Computed values

formula & symmetry & system & theory & remark & result \\
\hline
orthorhombic SrSc3P3 & #51 & - & r2SCAN meta-GGA & - & ΔH_f -1.40 eV/atom \\
orthorhombic MgTiB4 & #71 & - & r2SCAN meta-GGA & - & ρ 3.56 g/cm3; energy above the convex hull of competing phases 74 meV per atom; cohesive energy of the solid 5.77 eV/atom; density of states at the Fermi level 0.24 per eV per atom \\
monoclinic BaSnO2 & #15 & - & r2SCAN meta-GGA & - & ΔH_f -2.14 eV/atom \\
TlPb3Se3F & P3m1 & - & r2SCAN with spin-orbit coupling & - & proportion of conduction band edge spin polarization along one axis, r2SCAN meta-GGA 50 %; valence-band-edge valley splitting calculated with r²SCAN 0.000 meV \\
trigonal Hg3NbF6 & #162 & - & r2SCAN+rVV10 & - & ΔH_f -2.34 eV/atom \\
hexagonal Mg3AgAl3Si2 & #189 & - & r2SCAN meta-GGA & - & volume 17.7 Å^3/atom \\
monoclinic Ba2LaNbO6 & #12 & - & r2SCAN, of the electrons alone, at long wavelengths & - & index of refraction 2.119; birefringence Δn 0.018 \\
Nb3Ru & Fm-3m & - & r2SCAN meta-GGA & - & ΔH_f -0.23 eV/atom \\
orthorhombic BaBiO2I & #63 & - & HSE06 hybrid DFT & - & theoretical minimum vertical gap between the valence and conduction bands 4.22 eV \\
tetragonal RbBr3 & #123 & - & r2SCAN+rVV10 & - & ρ 2.89 g/cm3; cohesive energy of the solid 2.26 eV/atom \\
SrUO4 & R-3m & temperature: 300 & r2SCAN meta-GGA & - & LTC in the direction of easiest heat flow at 300 K from the phonon Boltzmann equation at the r2SCAN level 8.45 W m-1 K-1; r2SCAN phonon thermal conductivity κ_ph in the direction of poorest heat conduction at 300 K 8.28 W m-1 K-1; lattice thermal conductivity anisotropy κ_max/κ_min at 300 K (r2SCAN) 1.0; directionally averaged lattice thermal conductivity κ_l at 300 K for a monoisotopic composition (Peierls–Boltzmann equation, r2SCAN) 8.40 W m-1 K-1; mean phonon Γ/ω (r2SCAN, 300 K) 1.9 %; τ_4ph⁻¹/τ_tot⁻¹ for heat-carrying modes (r2SCAN-BTE, T = 300 K) 4 % \\
cubic PtBe2 & #225 & - & HSE06 hybrid DFT & - & theoretical bandgap energy 0.00 eV \\
orthorhombic Ga(NH3)F3 & #39 & - & HSE06+D3 & - & net magnetic moment μ 0.00 μB per atom \\
monoclinic Cd2OF2 & #9 & - & rev-vdW-DF2 & - & ΔH_f -1.78 eV/atom \\
BaTaNbO6 & P63 & - & DFT (PBEsol) & - & volume 15.4 Å^3/atom \\
tetragonal Ba2Zn2Sb3 & #139 & - & r2SCAN+rVV10, for the best-conducting or the mean polarisation & above a zero of ε1 at 1.21 eV that is too damped to count & energy of the first plasmon for the polarisation of highest conductivity or averaged over polarisations 11.50 eV \\
CsScO2 & I-42d & - & PBEsol, of the electrons alone, at long wavelengths & - & index of refraction 1.889; birefringence Δn 0.032 \\
tetragonal BaIr2P2 & #139 & - & DFT (PBEsol) & - & square-wire resistivity ρ (w = 8 nm, T = 300 K) 48.5 μΩ cm \\
orthorhombic Ag2SrSnSe4 & #23 & - & r2SCAN+rVV10 & - & volume 26.5 Å^3/atom \\
stannite Cu2ZnSnS4 & - & temperature: 600, doping: 20 & r2SCAN meta-GGA & - & two-signed Seebeck coefficient S (T = 600 K) -173 uV/K; p-type S²σ along the best axis normalized to the polycrystalline value 1.06 \\
tetragonal NdVO4 & #141 & - & r2SCAN meta-GGA & - & ion-clamped dielectric constant 3.91; min. optical phonon freq. 85 1/cm; maximum zone-center phonon frequency with LO-TO splitting 955 1/cm; maximum principal refractive index n_max 2.11; largest principal Born effective charge of V 4.78 e \\
cubic NaPtH3 & #221 & - & isotropic Eliashberg theory in r2SCAN & - & superconducting transition temperature from isotropic Eliashberg theory 0.0 K \\
PbBeSiO4 & Cc & - & r2SCAN, static, by perturbation theory & - & powder d_eff in the static limit 1.93 pm/V; largest static nonlinear optical coefficient d for parallel polarisations 4.13 pm/V \\
rhombohedral RbAl2TaO6 & #148 & - & HSE06 hybrid DFT & - & theoretical minimum vertical gap between the valence and conduction bands 5.85 eV \\
tetragonal LiNdSb2 & #129 & - & r2SCAN+rVV10 & - & volume 25.4 Å^3/atom \\
LiNbO2 & P63/mmc & - & r2SCAN meta-GGA & - & static k value 14.8 \\
Na4HfMo4O16 & I41/a & - & r2SCAN meta-GGA & - & ion-clamped dielectric constant 3.27; lowest optical phonon frequency at Γ 72 1/cm; maximum zone-center phonon frequency with LO-TO splitting 963 1/cm \\
orthorhombic MgSc2F8 & #38 & - & r2SCAN meta-GGA & - & ρ 2.63 g/cm3; energy above the convex hull of competing phases 63 meV per atom; cohesive energy of the solid 5.61 eV/atom \\
LaPdSb2 & P4/nmm & - & DFT (PBEsol) & - & net magnetic moment μ 0.00 μB per atom \\
orthorhombic NbP3 & #62 & - & r2SCAN meta-GGA & - & net magnetic moment μ 0.00 μB per atom \\
CaZn2Si2 & I4/mmm & - & DFT (PBE) & - & ΔH_f -0.29 eV/atom \\
cubic BiAlF6 & #225 & - & r2SCAN meta-GGA & - & ρ 4.32 g/cm3; energy above the convex hull of competing phases 72 meV per atom; cohesive energy of the solid 4.56 eV/atom \\